NbTaTe₈ (P422, tetragonal) was studied in DFT (PBEsol) (remark: doubtful: the cell and its end members may not have kept one structure), where its energy of mixing ΔE_mix (reference states: NbTe₄ and TaTe₄, both in space group P4/mcc) equals -0.849 meV per atom.